| Crystal | Case | Theory | Remark | Ea(from adsorbed state, 250 °C) in the Arrhenius rate law [eV] | log10 A (s⁻¹), reaction from the adsorbed state, 250 °C | log10 of the surface reaction rate constant relative to the adsorbed state, k in s⁻¹, T = 250 °C |
|---|---|---|---|---|---|---|
| bare Ru(0001) surface | reaction C3H8ClSi* + H2O → SiMe3Cl + OH* at a full inhibitor layer of chlorotrimethylsilane (bound by SiMe3Cl → SiC3H8Cl* + ½ H2; 2.5 per nm²), 1.57 nm² supercell, gas pressure 10 Pa | transition-state theory on r2SCAN+rVV10 | this method missed its lab check on layers' densities and losses; a barrierless path may exist; a higher saddle may lie on the way; includes a rearrangement of the surface; other bonds change too; some of the layer's molecules broke further as it was packed | 0.27 | 12.6 | 9.9 |